First-principles data

As measured, unstrained Ti2O3 (R-3c) has a shear modulus of 94.5 GPa. As measured, unstrained Ti2O3 (α-Al2O3 type, R-3c) has a Poisson's ratio of 0.302 (296 K, Hill average of single-crystal constants, ultrasonic pulse). dititanium trioxide (space group Ia-3) (on the lattice of Mn2O3) was studied in MACE-MPA-0 (machine-learned potential), where its Voigt–Reuss–Hill shear modulus equals 41.54 GPa, its Young's modulus (Voigt–Reuss–Hill average) equals 112.6 GPa, its single-crystal elastic constant C11 equals 187.2 GPa, its single-crystal elastic constant C12 equals 101.3 GPa, its single-crystal elastic constant C44 equals 40.62 GPa and its isotropic Poisson ratio (VRH) equals 0.356.

AgCuGeTe$_{4}$Zn (space group I-4) (+2% biaxial strain in the (001) plane, other dimensions held) was studied in DFT (r2SCAN), where its D(E) averaged from about 0.2 eV below to about 0.2 eV above E$_{F}$ equals 0.084 states/eV per atom, its energy relative to the unstrained structure equals 7.261 meV/atom and its ⟨σ$_{∥}$⟩ (tension positive) equals 1.960 GPa.

Within DFT (LDA), CsS$_{4}$TlY$_{2}$ (space group P-6m2) (remark: doubtful: it includes the strain energy of another functional's geometry) is found to have a formation energy of -1.79 eV atom⁻¹.

Within r2SCAN+D3(BJ), HfPtS$_{6}$V (space group P312) (remark: doubtful: the average over energy may be far from the value at the Fermi level itself, and can even change the other way) is found to have a D(E) averaged from about 0.4 eV below to about 0.4 eV above E$_{F}$ of 0.311 states/eV per atom.